At the r2SCAN level, a Ga dopant on a Sn site (3-fold site) in Sn4As3 (R-3m, no. 166) (1 out of 16) (remark: doubtful: the average over energy may be far from the value at the Fermi level itself, and can even change the other way) shows a density of states within about 0.4 eV of the Fermi level of 0.335 states/eV per atom. At the PBEsol level, TaSiC2 (R3m, no. 160) shows a density of states within about 0.4 eV of the Fermi level of 0.346 states/eV per atom. According to PBEsol, Ag5CuSn2 (Pm) (under +0.8% of biaxial strain in the (001) plane (on the ordered crystal's own axes)) has a density of states within about 0.4 eV of the Fermi level of 0.268 states/eV per atom. At the r2SCAN level, V2AlO4 (Imma, no. 74) shows a density of states within about 0.4 eV of the Fermi level of 0.247 states/eV per atom, a spin polarisation near the Fermi level of 99.91 % and a largest spin moment on one atom of 2.321 μB. According to r2SCAN, ordered Ba0.25Sr0.75Pb (Cm, no. 8) has a density of states within about 0.4 eV of the Fermi level of 0.402 states/eV per atom. According to PBE, MgSn3Se4 (Pm-3m) has a density of states within about 0.4 eV of the Fermi level of 0.085 states/eV per atom, a shear modulus (Hill average) of 28.21 GPa, a Young's modulus (Hill average) of 71.25 GPa, a highest zone-centre vibration of the computed cell of 92.21 cm⁻¹, a Poisson's ratio (Hill average) of 0.263 and a longitudinal speed of sound in a polycrystal of 4.002 km/s. At the PBE level, a sheet of Ta3Se4S2 shows a density of states within about 0.4 eV of the Fermi level of 0.453 states/eV per atom. According to PBEsol, a neutral Hf vacancy in Hf3InN4 (Pm-3m) (32-atom cell) has a density of states within about 0.4 eV of the Fermi level of 0.190 states/eV per atom.